Calculated properties

Formula	Symmetry	Case	Theory	Conduction band minimum below the vacuum level [eV]
In3N2P	Imm2	(100) surface, 7.4 Å film	hybrid DFT (HSE06)	4.2
trizinc diantimonide (Zn3Sb2)	P-1	(100)-oriented surface, film thickness 12.7 Å	DFT-PBEsol	4.1
CdHg2Zn2Se5	Imm2	(100) surface, 8.3 Å film	hybrid DFT (HSE06)	4.2
ordered Mg0.6Hg0.4Se(100) slab	I-4m2	film thickness 4.3 Å	MS1	3.8